Simulation summary

As$_{2}$Se$_{4}$Sr (P1) / optB88-vdW / theoretical band gap: 0.71 eV
Bi$_{3}$SSbSeTe$_{4}$ (Cm) / rVV10 / hole effective mass m$_{h}$* harmonically averaged over directions: 0.205 m_0 / maximum phonon frequency at Γ (simulation cell): 183.5 cm-1
Ga$_{3}$TiV$_{2}$ (Cmmm), uniaxial strain ε = -1.2% along [010] / PBEsol / theoretical band gap: 0.00 eV
BCMn$_{4}$ (I422) / r2SCAN / ρ: 7.995 g/cm3 / average distance from each atom to its closest neighbor: 2.101 angstrom / B–neighbour distance averaged over the 10 closest atoms: 2.108 angstrom / C–neighbour distance averaged over the 10 closest atoms: 2.108 angstrom